r2SCAN gives orthorhombic CdPd2PtO6 [Cmmm] a R(450 nm) of 39 %, a R(550 nm) of 46 %, a R(633 nm) of 47 % and a R(650 nm) of 48 %.
r2SCAN+rVV10 predicts that rhombohedral KYbSe2 [R-3m] has an imaginary dielectric function ε2 (interband only) at 3 eV of 1.2 and an imaginary dielectric function ε2 (interband only) at 5 eV of 3.9.
r2SCAN predicts that PtAl3 [Cmcm] has a CIE 1976 lightness of 81, a CIELAB a* of 2, a CIELAB yellow-blue coordinate b* of -1 and a chroma (C*ab) of 2.
r2SCAN gives monoclinic Sc6ON2 [C2/m] a N(EF) of 0.55 per eV per atom.